Formula & System & Functional & Remark & Result \\
\hline
amorphous SiO2 with 4.1 OH per nm² & reaction O-H* + SiMe2(NMe2)2 → O-SiMe(NMe2)2* + CH4 (first ligand exchange), 1.45 nm² cell & r2SCAN+rVV10 & one patch of a glass that a learned potential made & zero-point correction to the adsorption energy before reaction 0.00 eV; zero-point correction to the reaction energy (from the separated reactants to the separated products) -0.04 eV \\
Si(111) whose top-layer Si atoms each carry one H & etch step (*Si)SiBr3 + Br(g) → *Si• + SiBr4(g) (Br• breaking the last Si-Si back bond), surface unit cell of 1.15 nm² & r2SCAN+rVV10 & without the halogen atom's spin-orbit coupling & zero-point correction to the adsorption energy before reaction 0.01 eV; zero-point correction to the reaction energy (from the separated reactants to the separated products) 0.01 eV \\
H-terminated Si(001)-(2×1) except at the reaction site & reaction Ga(CH3)3(g) → Ga(CH3)2* + CH3* (dissociative adsorption) at the two atoms of one dimer (bare Ge and bare Ge), surface cell area 2.36 nm² & r2SCAN+rVV10 & - & zero-point correction to the adsorption energy before reaction 0.03 eV; zero-point correction to the reaction energy (from the separated reactants to the product) 0.08 eV \\
hydroxylated (-111) surface of monoclinic HfO$_2$, bearing 2.3 terminal and 2.3 bridging OH groups per square nanometre & reaction (O)2HfCl2* + H2O → (O)2HfCl(OH)* + HCl (co-reactant's ligand exchange; following O-H* + HfCl4 → O-HfCl3* + HCl and then O-H* + O-HfCl3* → (O)2HfCl2* + HCl; the grafted Hf is bonded to two O of the surface), surface cell area 1.31 nm² & r2SCAN+rVV10 & the reference surface relaxed to a lower form & zero-point correction to the adsorption energy before reaction 0.11 eV; zero-point correction to the reaction energy (from the separated reactants to the separated products) -0.09 eV \\
pristine (10-10) facet of hexagonal wurtzite ZnO & etch step COF2(g) → COF (on 1 O and 1 Zn) + F (on 2 Zn) (COF2 breaking its C-F bond), 1.34 nm² supercell & r2SCAN+rVV10 & the path starts from an adduct & zero-point correction to the adsorption energy before reaction 0.04 eV \\
hydroxylated monoclinic ZrO$_2$(-111) with 4.5 bridging OH/nm² & reaction O-H* + Hf(NEtMe)4 → O-Hf(NEtMe)3* + HNEtMe (first ligand exchange), surface cell area 1.33 nm² & r2SCAN+rVV10 & - & zero-point correction to the adsorption energy before reaction 0.02 eV; zero-point correction to the reaction energy (from the separated reactants to the separated products) 0.01 eV \\
otherwise H-terminated 4H-SiC(0001) with bilayer steps & reaction SiHCl3(g) → SiHCl2* + Cl* (dissociative adsorption; SiHCl2 goes to the C atom and Cl to the Si atom) at an atom of a step's edge and a top atom bonded to it (bare C and bare Si), surface cell area 2.62 nm² & r2SCAN+rVV10 & - & zero-point correction to the adsorption energy before reaction 0.02 eV; zero-point correction to the reaction energy (from the separated reactants to the product) 0.07 eV \\
β-Si$_3$N$_4$(0001) surface with 6.0 NH$_2$ groups and 6.0 NH groups per nm² & etch step (*N)2GeF2 + HCl(g) → (*N)GeClF2 + *NH (HCl breaking the Ge-N back bond; once the site has reacted with 1 HF; Ge in place of the reacting Si atom; the site also has a dative bond to *NH2), 1.50 nm² supercell & r2SCAN+rVV10 & a lower adsorbed state, with the proton already passed, may exist; a proton is already shared or passed in the adsorbed state & zero-point correction to the adsorption energy before reaction 0.12 eV \\